Simulation summary

Task: estimate the DD-PBE0 on HSE06 geometries result for the complex formed by a chlorine substitutional on oxygen and a vacant oxygen site (Cl_{O}–Va_{O}) in monoclinic ZrO2 (P2_1/c) (charge +2, spin 1/2, on the O site with 3 Zr at a mean 2.09 Å and the O site with 3 Zr at a mean 2.09 Å, about C1 symmetry).
Answer: total net spin on chlorine atoms 0.08 electrons, total net spin on oxygen atoms 0.27 electrons and total net spin on zirconium atoms 0.65 electrons